Simulation summary

r²SCAN gives Zr2N2O (space group I4/mmm) a modulus of rigidity (Hill average) of 40.26 GPa, a polycrystalline Young's modulus (Hill) of 111.3 GPa, a c11 of 192.1 GPa, a c12 of 133.1 GPa and a c13 of 126.7 GPa.
WC predicts that BaNiF6 (space group R-3m) (uniaxial [1-100] strain of -1%) has a strain energy Es of 0.434 meV/atom and an applied uniaxial stress (σ > 0 for tension) of -0.712 GPa.